Calculated properties

Q: What does HSE06 + spin-orbit coupling give for the InxGa1−xAs (x = 0.0625)–In0.3125Al0.4375Ga0.25As heterointerface (substrate: GaAs(001))?
A: The barrier height for electrons going from the first layer to the second layer is 0.190 eV, the barrier height for holes going from the first layer to the second layer is 0.156 eV, the calculated energy gap of the first layer is 1.19 eV and the calculated energy gap of the second layer is 1.54 eV.

Task: estimate the r2SCAN+rVV10 with HSE06 band edges result for Fm-3m Au(100) on Pnnm PtO2(110) (remark: this method failed a lab check: a barrier's change between two metals on one substrate).
Answer: Schottky barrier to the conduction band 0.963 eV and Schottky barrier to the valence band 1.15 eV